| formula | space group | case | functional | remark | result |
|---|---|---|---|---|---|
| ZrVCoSi₂ | I4̄m2, no. 119 | Ge_Si, 25% Ge substitution | PW91 | - | mean density of states in a window of roughly ±0.4 eV centred on E_F 0.812 states/eV per atom; spin polarisation of the electronic states near the Fermi level 16.83 %; total magnetic moment per cell 3.899 μB; largest local spin magnetic moment μ_spin 0.920 μB |
| Pt₄SSe₇ | Pm, no. 6 | - | DFT-PBEsol | - | mean density of states in a window of roughly ±0.4 eV centred on E_F 0.224 states/eV per atom |
| Cu₂BiSb | P6̄m2, no. 187 | ε_biaxial = -2%, strain plane (0001) | revPBE | - | mean density of states in a window of roughly ±0.4 eV centred on E_F 0.416 states/eV per atom |
| Li₂Sr | Fd3̄m, no. 227 | La_Sr, substitution level 1/16 | DFT-r2SCAN | - | mean density of states in a window of roughly ±0.4 eV centred on E_F 0.758 states/eV per atom |
| MgNi₂O₄ | I4₁/a, no. 88 | Mn_Ni, 12.5% Mn substitution | DFT-PBEsol | - | mean density of states in a window of roughly ±0.4 eV centred on E_F 0.389 states/eV per atom; spin polarisation of the electronic states near the Fermi level 72.63 %; total magnetic moment per cell 11 μB; largest local spin magnetic moment μ_spin 2.725 μB |
| orthorhombic PtSi | Pnma, no. 62 | Si_Pt×, 32 atoms/cell | SCAN | - | mean density of states in a window of roughly ±0.4 eV centred on E_F 0.279 states/eV per atom |
| Hf₂TiCN₂ | P3m1, no. 156 | Si_C, substitution level 1/4 | DFT-r2SCAN | - | mean density of states in a window of roughly ±0.4 eV centred on E_F 0.280 states/eV per atom |
| Li₄MnVCo₂P₄ | I4̄2m, no. 121 | - | DFT-PBE | - | mean density of states in a window of roughly ±0.4 eV centred on E_F 0.491 states/eV per atom; spin polarisation of the electronic states near the Fermi level -9.01 %; highest Gamma-point phonon wavenumber of the calculated cell 406.0 1/cm; largest local spin magnetic moment μ_spin 1.728 μB; mixing energy relative to Li₂MnCoP₂ and Li₂VCoP₂ in the P4̄m2 structure 4.632 meV atom⁻¹ |
| δ-HfN | - | V_Hf×, 32 atoms/cell | DFT-r2SCAN | - | mean density of states in a window of roughly ±0.4 eV centred on E_F 0.263 states/eV per atom |
| W₂Mo₃ | C2/m, no. 12 | - | DFT-r2SCAN | - | mean density of states in a window of roughly ±0.4 eV centred on E_F 0.528 states/eV per atom |
| W₂MoGe₂Si₄ | Imm2, no. 44 | Bi_Si (next to 4 Ge, 1 Mo, 1 Si and 4 W), substitution level 1/12 | DFT-PBE | - | mean density of states in a window of roughly ±0.4 eV centred on E_F 0.218 states/eV per atom |
| Nb4AsP3 | Pmm2 | Te substituting for As, 1 in 4 | WC | - | mean density of states in a window of roughly ±0.4 eV centred on E_F 0.296 states/eV per atom |
| Mn₂NF | R3̄m, no. 166 | O_F, substitution level 1/7 | r2SCAN+rVV10 | not the ground state | mean density of states in a window of roughly ±0.4 eV centred on E_F 0.354 states/eV per atom; spin polarisation of the electronic states near the Fermi level 11.20 %; total magnetic moment per cell 65.95 μB; largest local spin magnetic moment μ_spin 4.005 μB |
| Sn₄S₃Se₂Te₃ | Pm, no. 6 | - | PBE+D3 | - | mean density of states in a window of roughly ±0.4 eV centred on E_F 0.284 states/eV per atom |
| HfTaC₂ | P4/mmm, no. 123 | B_C (next to 2 Hf and 4 Ta), substitution level 1/16 | DFT (LDA) | - | mean density of states in a window of roughly ±0.4 eV centred on E_F 0.242 states/eV per atom |
| Ga3AlN3P | P3m1 | Hg substituting for Ga (site 3 of 3), 1 in 12 | PBEsol+D3 | - | mean density of states in a window of roughly ±0.4 eV centred on E_F 0.068 states/eV per atom |
| Zr₂CN | P3̄m1, no. 164 | V_Zr× (next to 3 C and 3 N), 36 atoms/cell | DFT (LDA) | - | mean density of states in a window of roughly ±0.4 eV centred on E_F 0.255 states/eV per atom |
| ZrVN₂ | P3̄m1, no. 164 | Cᵢ×, -4.5% biaxial strain in the (0001) plane of the ordered structure, 36-atom supercell | DFT (LDA) | - | mean density of states in a window of roughly ±0.4 eV centred on E_F 0.483 states/eV per atom |
| HfTi₄N₅ | I4/m, no. 87 | - | TPSS | - | mean density of states in a window of roughly ±0.4 eV centred on E_F 0.428 states/eV per atom |
| FeNi2 | I4/mmm | Pt substituting for Fe, 1 in 9 | DFT-PBE | - | mean density of states in a window of roughly ±0.4 eV centred on E_F 0.998 states/eV per atom; spin polarisation of the electronic states near the Fermi level -54.04 %; total magnetic moment per cell 33.57 μB; largest local spin magnetic moment μ_spin 2.737 μB |
| perovskite-type ScRh₃B | - | - | DFT-r2SCAN | - | mean density of states in a window of roughly ±0.4 eV centred on E_F 0.506 states/eV per atom |
| La2PtAu | Amm2 | Sr substituting for La (next to 3 Au and 4 Pt), 12.5% Sr | DFT-PBEsol | - | mean density of states in a window of roughly ±0.4 eV centred on E_F 0.748 states/eV per atom |
| Ge₂SbAuTe₅ | P3m1, no. 156 | Bi_Ge (site 1 of 2), substitution level 1/8 | rVV10 | - | mean density of states in a window of roughly ±0.4 eV centred on E_F 0.501 states/eV per atom |
| cubic Laves phase YIr₂ | - | Ir_Y×, 24 atoms/cell | DFT-PBEsol | - | mean density of states in a window of roughly ±0.4 eV centred on E_F 0.829 states/eV per atom |
| Ta₄Nb₂CN₅ | Pm, no. 6 | - | DFT-r2SCAN | - | mean density of states in a window of roughly ±0.4 eV centred on E_F 0.132 states/eV per atom |
| Hf2Ta3NbC6 | Pm | neutral Hf-on-Ta antisite (site 3 of 3), 24-atom cell | DFT-PBEsol | - | mean density of states in a window of roughly ±0.4 eV centred on E_F 0.269 states/eV per atom |
| TaMoS₃Se | P3m1, no. 156 | V_Mo×, 24 atoms/cell | DFT (LDA) | doubtful | mean density of states in a window of roughly ±0.4 eV centred on E_F 0.698 states/eV per atom |
| CoPt₂NiAl₄ | Amm2, no. 38 | +1.5% biaxial strain in the (001) plane, indexed on the ordered cell | DFT-PBEsol | doubtful: a missing or small moment may come from starting with too little spin, or none | mean density of states in a window of roughly ±0.4 eV centred on E_F 0.494 states/eV per atom |
| La₂InGa₁₁ | Cm, no. 8 | - | revPBE | doubtful | mean density of states in a window of roughly ±0.4 eV centred on E_F 0.181 states/eV per atom |
| Hf₂S₂TeSe | P3m1, no. 156 | - | DFT (LDA) | doubtful | mean density of states in a window of roughly ±0.4 eV centred on E_F 0.181 states/eV per atom |
| CsCl-type CuZr | - | - | DFT-PBE | - | mean density of states in a window of roughly ±0.4 eV centred on E_F 1.113 states/eV per atom |
| V₂AlC MAX phase | P6₃/mmc, no. 194 | - | DFT-PBEsol | - | mean density of states in a window of roughly ±0.4 eV centred on E_F 0.546 states/eV per atom |